Ga2CaAs2O7 [R32]
functional: DFT-r2SCAN
remark: without LO-TO splitting
highest optical phonon frequency at Γ: 951 cm-1

AlGa2PAs2 [Imm2]
functional: DFT-PBEsol
longitudinal sound speed in the polycrystalline material: 5.527 km s⁻¹
aggregate shear-wave velocity V_S: 3.177 km s⁻¹
θ_D from the mean sound velocity: 375.7 K

RhAlW2 [Pmm2]
functional: PET-OMat-S (machine-learned potential)
E_f: -0.07 eV atom⁻¹

Sn4SSe7 [P3m1], on the lattice of Pt4SSe7
functional: r2SCAN+D3(BJ)
calculated band-gap energy: 0.00 eV

CaAs2 [Cmcm]
functional: rVV10
remark: doubtful: it includes the strain energy of another functional's geometry
ΔE relative to P21/m: 39.97 meV per atom

Mn2SrSb2 [P-3m1], biaxially strained by +1% in the (0001) plane
functional: DFT-PBEsol
remark: not the ground state
density of states N(E) averaged over approximately E_F ± 0.2 eV: 1.242 states/eV per atom
degree of spin polarisation around E_F: -51.82 %
maximum spin magnetic moment on a single atom: 3.305 μ_B
E_strain: 1.497 meV per atom
mean in-plane stress σ_∥ (positive = tensile): 0.752 GPa

Cu4Zn2Si2Se5S3 [P1]
functional: TM
CBM effective mass: 0.17 m₀

FePt2Cd [P4/mmm]
functional: LDA (VWN)
calculated band-gap energy: 0.00 eV

Ti2CuCo [Imm2]
functional: RPA@r2SCAN
remark: doubtful: it includes the strain energy of another functional's geometry
E_f: -0.07 eV atom⁻¹

Zn2CaSe3 [P3m1]
functional: sX-LDA
calculated band-gap energy: 2.09 eV

CuRhYSi2 [I-4m2]
functional: DFT (LDA)
density of states N(E) averaged over approximately E_F ± 0.2 eV: 0.578 states/eV per atom

CsRbIBr [Imm2]
functional: rVV10
hole effective mass (harmonic mean over directions): 1.225 m₀